Sc2LuAlO6 (No. 146)
functional: DFT (r2SCAN)
remark: doubtful: it includes the strain energy of another functional's geometry
formation energy per atom: -3.6 eV atom⁻¹

Fe8PtNi3 (No. 164)
functional: DFT (PBEsol)
magnetic moment: 1.9 μB per atom

CrSe2 (P63/mmc)
functional: rev-vdW-DF2
volume per atom: 19 Å3/atom

GeIn2Te4, nanosheet, under an in-plane biaxial strain of +0.75%
functional: DFT (r2SCAN)
calculated band gap: 0.0 eV

LaLuY2O6 (No. 156), -2.25% biaxial (0001) strain at constant perpendicular cell length
functional: HSE06@PBE
calculated band gap: 5.9 eV

LaPdGa6 (No. 123), (110) plane strained biaxially by -2.4%
functional: PET-OMAD-S (machine-learned potential)
volume per atom: 18 Å3/atom

Co2HfSi2 (No. 139), at a pressure of 4 GPa
functional: DFT (PBE)
volume per atom: 13 Å3/atom

Al5P2As3 (No. 160)
functional: DFT (PBE)
static k value: 11

Ca2TlTaO6 (P4/mmm)
functional: DFT (PBE)
calculated band gap: 0.0 eV

lead monoselenide, nanosheet
functional: DFT (PBE)
ionisation energy: 4.3 eV

Pb2NbTiO6 (No. 123), (110) plane strained biaxially by +2.4%
functional: DFT (PBEsol)
remark: doubtful: the k-mesh, or the interpolation on it, may be too coarse
density of states within about 0.2 eV of the Fermi energy: 0.241 states/eV per atom

Sc2GaN3 (Pm)
functional: DFT (PBE)
remark: doubtful: it includes the strain energy of another functional's geometry
formation energy per atom: -1.2 eV atom⁻¹

SnGeO2 (No. 129)
functional: LDA (VWN)
calculated minimum direct energy gap: 1.915 eV

W2Mo2S3Se5 (Pm)
functional: r2SCAN+rVV10
calculated band gap: 0.8 eV

gallium(III) antimonide, nanosheet
functional: HSE03
calculated band gap: 0.0 eV

AuAg2Cd (Fm-3m)
functional: DFT (r2SCAN)
density of states within about 0.2 eV of the Fermi energy: 0.268 states/eV per atom
mean magnitude of the group velocity on the Fermi surface: 14.03 10⁵ m/s
elastic constant C11: 98.92 GPa
elastic constant C12: 110.3 GPa
elastic constant C44: 55.22 GPa

Fe3Ni3Se8 (No. 12)
functional: DFT-LDA
a: 11.53 Å
cell length b: 3.517 Å
unit-cell edge length c: 11.88 Å
calculated density: 7.620 g/cm^3
mean distance to the closest neighbouring atom: 2.330 Å
cell angle beta (conventional cell): 118.1 deg

TaNb5As6 (No. 187)
functional: PET-OMAD-S (machine-learned potential)
volume per atom: 17 Å3/atom

molybdenum(IV) selenide, nanosheet
functional: DFT-LDA
CBM depth below vacuum: 3.9 eV

berlinite (AlPO4) (P3121), -0.8% biaxial strain in the (11-20) plane
functional: DFT (r2SCAN)
a: 4.925 Å
unit-cell edge length c: 10.88 Å
calculated density: 2.644 g/cm^3
shortest bond length from Al to its first coordination sphere: 1.734 Å
longest center-to-vertex distance in the Al coordination polyhedron: 1.742 Å
experiment: unstrained AlPO4 (berlinite, α-quartz type, P3121): a = 4.942, c = 10.97 Å; unstrained AlPO4 (hexagonal, P3121): density 2.59 g/cm³ (298 K)

RbNaH2O2 (Pm)
functional: DFT (PBE)
a: 4.296 Å
cell length b: 4.130 Å
unit-cell edge length c: 6.149 Å
calculated density: 2.276 g/cm^3
mean distance to the closest neighbouring atom: 1.505 Å
cell angle beta (conventional cell): 107.7 deg

CdH2O2 (No. 164), +1.5% strain applied along the [11-20] axis
functional: r2SCAN+rVV10
remark: doubtful
mh* (harmonic average over directions): 1.140 m0

Sr2AgInO4 (No. 123)
functional: PW91
electron effective mass m*: 0.31 m0

Mg2BVO6 (R3)
functional: DFT (PBEsol)
a: 4.810 Å
unit-cell edge length c: 14.23 Å
calculated density: 3.604 g/cm^3
mean distance to the closest neighbouring atom: 1.647 Å
shortest bond length from V to its first coordination sphere: 1.696 Å
longest center-to-vertex distance in the V coordination polyhedron: 1.696 Å